Simulation summary

PBEsol on HSE06 geometries predicts that the model's 21 Al atoms bonded to four O in the amorphous Al2O3 in a stack of amorphous Al2O3 on amorphous InGa3Zn2O8 (remark: atoms' shifts narrowly missed their lab check; one small model of the interface; the frozen core made Al's shifts 12% off in test molecules) has a mean Al 2p chemical shift (initial state) from the average binding energy in the bulk-like region of the amorphous Al2O3 of -0.06 eV, a lowest initial-state shift ΔEB of the Al 2p level relative to its mean in the interior of the amorphous Al2O3 of -0.71 eV and a maximum initial-state Al 2p XPS chemical shift, measured from the mean peak position inside the amorphous Al2O3 of 0.75 eV.